Computed values

1. rutile HfO₂: DFT-LDA softest optical mode frequency at q = 0 (negative if unstable) 97.70 1/cm, average electronic part of the relative permittivity 4.757, polarization-averaged long-wavelength refractive index 2.181, optical birefringence (extraordinary minus ordinary) 0.133; vs experiment: HfO2 (phase not stated): electronic permittivity = 4 (from refractive index squared), refractive index = 1.95 (infrared)
2. VTiBa₂O₆ in P4/mmm, +2% uniaxial strain along [001]: r2SCAN meta-GGA cell volume per atom 13 Å³/atom